{"compound": "α-cristobalite SiO2(101) with single silanols (one OH per surface Si) at 4.9 per nm²", "system": "reaction O-Mn(EtCp)* + H2O + H2O → O-Mn(OH)* + EtCpH + H2O (co-reactant's ligand exchange; following O-H* + Mn(EtCp)2 → O-Mn(EtCp)* + EtCpH; the grafted Mn is bonded to one O and one OH of the surface), 1.63 nm² cell", "method": "transition-state theory on rev-vdW-DF2//r²SCAN+rVV10", "remark": "r2SCAN+rVV10 missed its lab check on barriers; the products lie above the transition state", "base-10 logarithm of the rate constant (s⁻¹) at 100 °C, with the adsorbed state as the initial state": 1.3, "base-10 logarithm of the rate constant (s⁻¹) at 200 °C, with the adsorbed state as the initial state": 3.6, "base-10 logarithm of the rate constant (s⁻¹) at 300 °C, with the adsorbed state as the initial state": 5.1, "base-10 logarithm of the rate constant (s⁻¹) at 400 °C, with the adsorbed state as the initial state": 6.1}
{"compound": "β-Si3N4(10-10) with 4.5 NH2 and 4.5 NH per nm²", "system": "etch step (*N)3SiF + HCl(g) → (*N)2SiClF + *NH (HCl breaking the Si-N back bond), 1.32 nm² cell", "method": "transition-state theory on RPBE//r²SCAN+rVV10", "remark": "r2SCAN+rVV10 missed its lab check on barriers; a higher saddle may lie on the way; a proton is already shared or passed in the adsorbed state", "log10 of the forward rate constant (s⁻¹) at 25 °C, starting from the adsorbed reactant": -22.4, "log10 of the forward rate constant (s⁻¹) at 250 °C, starting from the adsorbed reactant": -7.4, "log10 of the forward rate constant (s⁻¹) at 600 °C, starting from the adsorbed reactant": 0.6}
{"compound": "amorphous Si2N2O with surface concentrations [NH2] = 1.7 nm⁻², [OH] = 3.4 nm⁻² and [NH] = 3.4 nm⁻²", "system": "etch step (*NH)2(*O)SiF + HCl(g) → (*NH)2SiClF + *OH (HCl breaking the Si-O back bond), at the Si that starts bonded to F at 1.59, O at 1.64, N at 1.69 and N at 1.71 Å, whose 1.64 Å bond breaks, 1.18 nm² cell", "method": "transition-state theory on rev-vdW-DF2//r²SCAN+rVV10", "remark": "r2SCAN+rVV10 missed its lab check on barriers; a higher saddle may lie on the way; a proton is already shared or passed in the adsorbed state; its edge-sharing tetrahedra may be unusually reactive; one patch of a glass that a learned potential made; one site of one small amorphous model; the surface is metastable, as it has a lower form", "log10 of the forward rate constant (s⁻¹) at 25 °C, starting from the adsorbed reactant": -17.5, "log10 of the forward rate constant (s⁻¹) at 250 °C, starting from the adsorbed reactant": -4.4, "log10 of the forward rate constant (s⁻¹) at 600 °C, starting from the adsorbed reactant": 2.7}
{"compound": "clean Co(0001)", "system": "reaction WF4* → WF3* + F* (further dissociation; following WF6 → WF5* + F* and then WF5* → WF4* + F*; the grafted W is bonded to five Co of the surface), 0.84 nm² cell", "method": "transition-state theory on RPBE//r²SCAN+rVV10", "remark": "not checked against measurements; a higher saddle may lie on the way", "log10 of the rate constant in s⁻¹ at 100 °C": -0.5, "log10 of the rate constant in s⁻¹ at 200 °C": 2.5, "log10 of the rate constant in s⁻¹ at 300 °C": 4.4, "log10 of the rate constant in s⁻¹ at 400 °C": 5.8}